Al29.1Si10.2O54N6.7 glass by r2SCAN+rVV10 (remark: a learned potential made the glass) => Cahill-Pohl minimum thermal conductivity at 300 K 1.4 W/(m K), Cahill-Pohl minimum thermal conductivity at high temperature 1.8 W/(m K), longitudinal speed of sound 7.89 km/s, transverse speed of sound 4.38 km/s
Y-Al-Hf-O glass (cation ratio Y:Al:Hf = 47:31:22) by r2SCAN+rVV10 (remark: a learned potential made the glass) => Cahill-Pohl minimum thermal conductivity at 300 K 1.0 W/(m K), Cahill-Pohl minimum thermal conductivity at high temperature 1.2 W/(m K), longitudinal speed of sound 5.56 km/s, transverse speed of sound 2.91 km/s
Si39.8O21.7N38.6 glass by r2SCAN+rVV10 (remark: a learned potential made the glass) => Cahill-Pohl minimum thermal conductivity at 300 K 1.5 W/(m K), Cahill-Pohl minimum thermal conductivity at high temperature 2.1 W/(m K), longitudinal speed of sound 9.11 km/s, transverse speed of sound 5.22 km/s
ZTO glass (Zn:Sn = 53:47) by r2SCAN+rVV10 (remark: a learned potential made the glass) => Cahill-Pohl minimum thermal conductivity at 300 K 0.98 W/(m K), Cahill-Pohl minimum thermal conductivity at high temperature 1.1 W/(m K), longitudinal speed of sound 5.27 km/s, transverse speed of sound 2.67 km/s
silver-tellurium glass (14 at.% Ag and 86 at.% Te) by r2SCAN+rVV10 (remark: a learned potential made the glass; its conductivities tend to be high) => Cahill-Pohl minimum thermal conductivity at 300 K 0.26 W/(m K), Cahill-Pohl minimum thermal conductivity at high temperature 0.26 W/(m K), longitudinal speed of sound 2.40 km/s, transverse speed of sound 1.23 km/s
Zn-Sn-W-O glass (cation ratio Zn:Sn:W = 56:34:10) by r2SCAN+rVV10 (remark: a learned potential made the glass) => Cahill-Pohl minimum thermal conductivity at 300 K 0.92 W/(m K), Cahill-Pohl minimum thermal conductivity at high temperature 1.0 W/(m K), longitudinal speed of sound 4.87 km/s, transverse speed of sound 2.47 km/s
(Al0.6Y0.4)2O3 glass by r2SCAN+rVV10 (remark: a learned potential made the glass) => Cahill-Pohl minimum thermal conductivity at 300 K 1.1 W/(m K), Cahill-Pohl minimum thermal conductivity at high temperature 1.4 W/(m K), longitudinal speed of sound 6.38 km/s, transverse speed of sound 3.40 km/s
Sn-Zn-Ga-O glass (cation ratio Sn:Zn:Ga = 38:34:28) by r2SCAN+rVV10 (remark: a learned potential made the glass) => Cahill-Pohl minimum thermal conductivity at 300 K 0.99 W/(m K), Cahill-Pohl minimum thermal conductivity at high temperature 1.1 W/(m K), longitudinal speed of sound 5.24 km/s, transverse speed of sound 2.68 km/s
silver-germanium-antimony-selenium glass (7 at.% Ag, 7 at.% Ge, 25 at.% Sb and 61 at.% Se) by r2SCAN+rVV10 (remark: a learned potential made the glass; its conductivities tend to be high) => Cahill-Pohl minimum thermal conductivity at 300 K 0.27 W/(m K), Cahill-Pohl minimum thermal conductivity at high temperature 0.27 W/(m K), longitudinal speed of sound 2.31 km/s, transverse speed of sound 1.18 km/s
Si-La-Ba-O glass (cation ratio Si:La:Ba = 52:25:23) by r2SCAN+rVV10 (remark: a learned potential made the glass) => Cahill-Pohl minimum thermal conductivity at 300 K 0.75 W/(m K), Cahill-Pohl minimum thermal conductivity at high temperature 0.81 W/(m K), longitudinal speed of sound 4.49 km/s, transverse speed of sound 2.36 km/s
Al24Hf18.1O28.9N28.9 glass by r2SCAN+rVV10 (remark: a learned potential made the glass) => Cahill-Pohl minimum thermal conductivity at 300 K 1.1 W/(m K), Cahill-Pohl minimum thermal conductivity at high temperature 1.3 W/(m K), longitudinal speed of sound 5.94 km/s, transverse speed of sound 3.23 km/s
germanium-selenium-sulfur glass (32 at.% Ge, 63 at.% Se and 5 at.% S) by r2SCAN+rVV10 (remark: a learned potential made the glass; its conductivities tend to be high) => Cahill-Pohl minimum thermal conductivity at 300 K 0.26 W/(m K), Cahill-Pohl minimum thermal conductivity at high temperature 0.26 W/(m K), longitudinal speed of sound 2.19 km/s, transverse speed of sound 1.21 km/s
amorphous Hf44Zr40Y16 oxide by r2SCAN+rVV10 (remark: a learned potential made the glass) => Cahill-Pohl minimum thermal conductivity at 300 K 0.99 W/(m K), Cahill-Pohl minimum thermal conductivity at high temperature 1.1 W/(m K), longitudinal speed of sound 5.36 km/s, transverse speed of sound 2.78 km/s
Al-Mg-O glass (cation ratio Al:Mg = 51:49) by r2SCAN+rVV10 (remark: a learned potential made the glass) => Cahill-Pohl minimum thermal conductivity at 300 K 1.4 W/(m K), Cahill-Pohl minimum thermal conductivity at high temperature 1.8 W/(m K), longitudinal speed of sound 7.63 km/s, transverse speed of sound 4.22 km/s
amorphous Sb21Si15Te64 by r2SCAN+rVV10 (remark: a learned potential made the glass; its conductivities tend to be high) => Cahill-Pohl minimum thermal conductivity at 300 K 0.23 W/(m K), Cahill-Pohl minimum thermal conductivity at high temperature 0.23 W/(m K), longitudinal speed of sound 2.20 km/s, transverse speed of sound 1.18 km/s
SiB7.273N0.818 glass (ρ = 1.850 g/cm³) by r2SCAN+rVV10 (remark: a learned potential made the glass) => Cahill-Pohl minimum thermal conductivity at 300 K 1.6 W/(m K), Cahill-Pohl minimum thermal conductivity at high temperature 2.3 W/(m K), longitudinal speed of sound 9.58 km/s, transverse speed of sound 5.88 km/s
germanium-arsenic-selenium glass (28 at.% Ge, 21 at.% As and 51 at.% Se) by r2SCAN+rVV10 (remark: a learned potential made the glass; its conductivities tend to be high) => Cahill-Pohl minimum thermal conductivity at 300 K 0.31 W/(m K), Cahill-Pohl minimum thermal conductivity at high temperature 0.32 W/(m K), longitudinal speed of sound 2.51 km/s, transverse speed of sound 1.40 km/s
(Al0.82La0.18)2O3 glass by r2SCAN+rVV10 (remark: a learned potential made the glass) => Cahill-Pohl minimum thermal conductivity at 300 K 1.2 W/(m K), Cahill-Pohl minimum thermal conductivity at high temperature 1.4 W/(m K), longitudinal speed of sound 6.50 km/s, transverse speed of sound 3.48 km/s
(Zr0.9Ge0.05Hf0.05)O2 glass by r2SCAN+rVV10 (remark: a learned potential made the glass) => Cahill-Pohl minimum thermal conductivity at 300 K 1.1 W/(m K), Cahill-Pohl minimum thermal conductivity at high temperature 1.3 W/(m K), longitudinal speed of sound 5.93 km/s, transverse speed of sound 3.04 km/s
Hf-Mg-Ti-Si-O glass (cation ratio Hf:Mg:Ti:Si = 60:23:12:5) by r2SCAN+rVV10 (remark: a learned potential made the glass) => Cahill-Pohl minimum thermal conductivity at 300 K 0.99 W/(m K), Cahill-Pohl minimum thermal conductivity at high temperature 1.1 W/(m K), longitudinal speed of sound 5.11 km/s, transverse speed of sound 2.66 km/s